DFT results

crystal & system & theory & remark & result \\
\hline
diamond-structure Ge (Fd-3m) in which V replaces 0.781% of the atoms (N_V = 3.4×10²⁰ cm⁻³) & periodically repeated neutral dopants, lattice constants fixed at the undoped r2SCAN values, no SOC, L-point conduction band edge & LAK on r2SCAN geometries & not checked against measurements & net magnetisation per impurity atom 2.21 μB; on-site magnetic moment of vanadium 2.02 μB; magnetic moment on the atoms neighboring V -0.18 μB \\
heavily zirconium-doped GaAs (F-43m, 1.4×10²¹ dopant atoms/cm³ on 6.25% of the gallium sites) & neutral dopants in a periodic supercell, undoped r2SCAN lattice parameters, without SOC & TASK on r2SCAN geometries & not checked against measurements & net magnetisation per impurity atom 1 μB; on-site magnetic moment of zirconium 0.62 μB; magnetic moment on the atoms neighboring Zr -0.10 μB \\
zinc-blende SiC (3C, F-43m) with 6.25% Be substitution on the Si sublattice (3.0×10²¹ dopants/cm³) & regular array of uncharged dopant atoms, r2SCAN-optimized cell of the undoped host, site point group -43m, spin-orbit effects omitted & DFT-r2SCAN & not checked against measurements; another form is close in energy, and other methods may prefer it & net magnetisation per impurity atom 0.24 μB; on-site magnetic moment of beryllium 0.01 μB; magnetic moment on the atoms neighboring Be 0.09 μB \\
F-43m InP containing 6.1×10²⁰ cm⁻³ of Ti_In defects (3.12% of In sites) & periodic neutral dopants, r2SCAN+rVV10 lattice of the undoped material, dopant site symmetry -42m, SOC not included & LAK on r2SCAN geometries & not checked against measurements; another form is close in energy, and other methods may prefer it & net magnetisation per impurity atom 1 μB; on-site magnetic moment of titanium 0.82 μB; magnetic moment on the atoms neighboring Ti -0.08 μB \\